Computed values

According to HSE06 on r2SCAN+rVV10 geometries, a substrate-free HfO2 film 6 cation layers thick, cut parallel to the (010) plane of the monoclinic P21/c crystal (uncovered surfaces, 2×1 periodic cell) (remark: this method missed its lab check; the k-mesh can miss a band edge) has an ionization energy from the bulk VBM averaged over both surfaces of 9.02 eV.
At the one-shot HSE06 on r2SCAN+rVV10 orbitals and geometries level, a free-standing (100) film of 6 cation layers cut from non-polar orthorhombic (Pbcn) ZrO2 (indexed on a 5.0 × 5.6 × 5.2 Å cell, with 2 H2O taken up on each face per 29 Å² cell) (remark: not checked against measurements; the Pbcn crystal isn't quite a minimum; sensitive to the arrangement of H; the k-mesh can miss a band edge) shows an ionisation energy (mean of both faces) of 6.90 eV, an E_vac − E_CBM averaged over both faces of 0.76 eV and a theoretical E_g (counting any surface states) of 6.2 eV.
According to one-shot HSE06 on r2SCAN+rVV10 orbitals and geometries, a freestanding TiO2 thin film with (001) surfaces and 6 cation layers derived from the orthorhombic α-PbO2-type structure (Pbcn) (Miller indices referred to a 4.5 × 5.5 × 4.9 Å cell, clean surface) (remark: this method missed its lab check; the k-mesh can miss a band edge) has an ionization energy from the bulk VBM averaged over both surfaces of 8.10 eV.
According to r2SCAN+rVV10, a Pca2_1 Hf0.5Zr0.5O2 (111) slab in vacuum (5 cation layers) (c as the polar axis, Hf layers alternating with Zr layers, each surface carrying 4 adsorbed HF per 45 Å²) (remark: the same calculation in HSE06 missed its lab check; some molecules are loosely bound and turn easily; sensitive to the arrangement of H; the k-mesh can miss a band edge) has an ionisation energy from the bulk band edge (polarisation's positive face) of 5.66 eV and an E_vac − E_VBM(bulk) at the negative polar surface of 8.90 eV.